{"compound": "NbSiSe", "space_group": "P4/nmm, no. 129", "system": "substitutional Zn impurity at the Si site (Zn_Si), 1 in 8", "method": "rev-vdW-DF2", "remark": "doubtful: it includes the strain energy of another functional's geometry", "substitution energy E_sub [eV]": 0.72}